DFT results

1. La2PdZn (space group P21/m): r2SCAN ħω_p (intraband, unscreened) 2.90 eV, lowest principal unscreened plasma frequency 2.61 eV, lowest plasmon energy ħω_pl 11.60 eV, plasmonic figure of merit −ε′/ε″ at 633 nm 0.57, solar absorptance of an opaque sample 39 %, visible light transmittance of a 10 nm film 39 %